{"formula": "tetragonal Ta₃Ti₄ intermetallic", "sg": "I4/mmm", "xc": "r2SCAN", "remark": "doubtful: it relaxed to a cell whose proportions differ from the given one's by over 8%", "C33 [GPa]": 174.7, "C44 [GPa]": 31.41, "VRH Poisson's ratio": 0.416, "isotropic aggregate VP [km/s]": 4.177, "S-wave velocity of the polycrystalline material [km/s]": 1.582, "Debye temperature from elastic wave velocities [K]": 206.0}
{"formula": "Ta2Sn2S7Se", "sg": "P3m1", "xc": "rVV10", "C33 [GPa]": 42.11, "C44 [GPa]": 11.26, "VRH Poisson's ratio": 0.256}
{"formula": "rhombohedral Sc₄Ag₂CuAl intermetallic", "sg": "R3̄m", "xc": "r2SCAN", "C33 [GPa]": 166.4, "C44 [GPa]": 34.12, "VRH Poisson's ratio": 0.318, "isotropic aggregate VP [km/s]": 5.108, "S-wave velocity of the polycrystalline material [km/s]": 2.638, "Debye temperature from elastic wave velocities [K]": 328.7}
{"formula": "Y3RuZn3Ge2", "sg": "P-62m", "xc": "PBEsol", "C33 [GPa]": 149.4, "C44 [GPa]": 74.30, "VRH Poisson's ratio": 0.269, "isotropic aggregate VP [km/s]": 4.838, "S-wave velocity of the polycrystalline material [km/s]": 2.721, "Debye temperature from elastic wave velocities [K]": 338.8}
{"formula": "tetragonal Nb₄FeIr₃ intermetallic", "sg": "I4/mmm", "xc": "PBEsol", "C33 [GPa]": 403.8, "C44 [GPa]": 117.9, "VRH Poisson's ratio": 0.357, "isotropic aggregate VP [km/s]": 5.247, "S-wave velocity of the polycrystalline material [km/s]": 2.476, "Debye temperature from elastic wave velocities [K]": 335.1}
{"formula": "hexagonal gold rhodium sulfide AuRhS₂", "sg": "P6₃/mmc", "xc": "r2SCAN", "C33 [GPa]": 330.3, "C44 [GPa]": 18.95, "VRH Poisson's ratio": 0.360, "isotropic aggregate VP [km/s]": 4.543, "S-wave velocity of the polycrystalline material [km/s]": 2.126, "Debye temperature from elastic wave velocities [K]": 267.2}
{"formula": "tetragonal lanthanum nickel nitride La₃NiN₃", "sg": "P4/mmm", "xc": "PBEsol", "C33 [GPa]": 295.5, "C44 [GPa]": 35.13, "VRH Poisson's ratio": 0.307, "isotropic aggregate VP [km/s]": 5.332, "S-wave velocity of the polycrystalline material [km/s]": 2.816, "Debye temperature from elastic wave velocities [K]": 364.2}
{"formula": "LaY4", "sg": "R-3m", "xc": "HSE06", "C33 [GPa]": 68.36, "C44 [GPa]": 11.73, "VRH Poisson's ratio": 0.304, "isotropic aggregate VP [km/s]": 3.401, "S-wave velocity of the polycrystalline material [km/s]": 1.806, "Debye temperature from elastic wave velocities [K]": 184.6}